compound, symmetry, functional, computed E_g [eV], observed
AuHf₁₀C₈S₃, C2/m, r2SCAN, 0.0, -
NaCrSnO4, Pmc21, HSE06, 3.8, -
TlSbO₃, P2₁3, HSE06, 1.6, -
Ga₄Pt₂La, I4/mmm, r2SCAN+rVV10, 0.0, -
boron trioxide, P4̄, r2SCANh, 7.3, B2O3 (amorphous): optical gap 7.2 eV
Al₂LaN₃, Cmc2₁, HSE06, 2.8, -
GdGe26Si26Sb, R3m, HSE06, 0.8, -
lead dioxide, Pnnm, HSE06, 0.1, "PbO2 (β, P42/mnm): optical gap 1.7 eV"
Ir₅ScCsGe₂, P4/mmm, r2SCAN, 0.0, -
WTa₃Sn₂MgLiO₁₆, P4̄2₁m, HSE06, 4.5, -
Nb₁₂N₁₃, C2/m, r2SCAN, 0.0, -
Bi₂Ba₂O₇, Imma, r2SCAN+rVV10, 0.6, -